First-principles data

La4SbP2S in P2/m, #10 by PBEsol → calculated Eg 0.0 eV
C10H8I2N2Pd in C2/c, #15 by HSE06 → calculated Eg 2.6 eV
strontium hexafluoroplumbate(IV) in R-3, #148 by BLYP → calculated Eg 3.9 eV
ordered Zr0.75Ti0.25O2 in P-43m, #215, +1.2% (001) biaxial strain by HSE06 → calculated Eg 5.1 eV